iridium (Ir) in Fm3̄m, randomly distributed substitutional Hf on Ir sites, 12.0 defects per 100 lattice sites | PBEsol | typical dNN(Hf–Hf): 2.95 Å | typical interatomic distance from hafnium to the closest iridium atom: 2.68 Å | typical dNN(Ir–Ir): 2.68 Å